When CrTa₂YC₄ (space group Cmcm, orthorhombic) is calculated with DFT-r2SCAN, the maximum magnon propagation speed is 89 km/s.

When RhFeCaAs₂ (space group I4̄m2, tetragonal) is calculated with DFT-r2SCAN, the maximum magnon propagation speed is 69 km/s.

When Al₉Fe₂La (space group P6/mmm, hexagonal) is calculated with DFT-r2SCAN (remark: The state that began with all its spins parallel has lost its moments, and lies 15 meV per spin above this order in r2SCAN, which is far less than parallel spins do in the model. So its spins don't follow the model, and none of these values can be relied on), the maximum magnon propagation speed is 210 km/s.

We ran DFT-r2SCAN on Co₂Zr₂Sc (space group P4/mbm, tetragonal) and found that its maximum magnon propagation speed is 160 km/s.

When CrInSe₃ (space group Pnma, orthorhombic) is calculated with r2SCAN+rVV10, the maximum magnon propagation speed is 5.0 km/s.